orthorhombic Ag₂Au₆Ca₃Sr (space group F222, orthorhombic) was studied in DFT (r2SCAN), where its formation energy equals -0.65 eV/atom.
Within hybrid DFT (HSE06), a tetragonal Mo₂Ti(110) slab (space group I4/mmm, tetragonal) (film thickness 6.6 Å) is found to have a density of states within about 0.2 eV of the Fermi level of 0.827 states/eV per atom.
an orthorhombic Cu₂S₂SeSi(010) slab (space group Imm2, orthorhombic) (film thickness 22.0 Å) was studied in PBEsol+D3(BJ), where its ionization energy equals 4.60 eV.
As measured, undoped BaMoO4 (scheelite, I41/a) has an optical gap of 4.3 eV (powder, solid-state synthesis at 900 C, crystallite size 154 nm, UV-Vis absorption). A Sr substitutional on Ba in scheelite-type barium molybdate(VI) (x_Sr = 12.5%) was studied in hybrid DFT (HSE06), where its calculated widest gap near the Fermi level equals 5.679 eV and its calculated gap between filled and empty levels equals 5.679 eV.
Within r2SCAN+D3(BJ)-ATM, an Au substitutional on Hg in trigonal HgS₂SeZn₂ (space group P3m1, trigonal) (1 out of 4) (remark: doubtful: the moment doesn't fit the electron count, so bands are partly filled on this k-mesh) is found to have a net spin moment of the cell of 0.777 μB and a largest spin moment on one atom of 0.179 μB.
monoclinic MgS₃Se₃Zn₅ (space group Pm, monoclinic) was studied in hybrid DFT (HSE06), where its calculated widest gap near the Fermi level equals 2.878 eV and its calculated gap between filled and empty levels equals 2.878 eV.
Within MACE-MPA-0 (machine-learned potential), orthorhombic Fe₃Ni₂ (space group Pmna, orthorhombic) is found to have a volume of 11.7 Å³/atom.
A W substitutional on Ti (4-fold site) in rhombohedral C₄NTi₈ (space group R-3m, rhombohedral) (1 out of 16) was studied in BEEF-vdW, where its density of states within about 0.4 eV of the Fermi level equals 0.477 states/eV per atom.
The (11-20) surface of KCrOsO6 (space group P312) (5.1 Å film) was studied in DFT (LDA) (remark: not the ground state), where its electron affinity equals 4.86 eV.
Within DFT (r2SCAN), a neutral Au monovacancy in rhombohedral AuPt₃ (space group R-3m, rhombohedral) (calculated in a cell of 36 atoms) is found to have a density of states within about 0.4 eV of the Fermi level of 1.146 states/eV per atom.
Within hybrid DFT (HSE06), a hexagonal AlMgY(10-10) slab (space group P6₃/mmc, hexagonal) (film thickness 4.4 Å) is found to have a calculated band gap of 0.00 eV.
Within DFT-PBEsol, an Al substitutional on Sn in rhombohedral CrRu₂Sn (space group R-3m, rhombohedral) (1 out of 8) is found to have a density of states within about 0.4 eV of the Fermi level of 0.657 states/eV per atom, a net spin moment of the cell of 0.000 μB and a largest spin moment on one atom of 2.299 μB.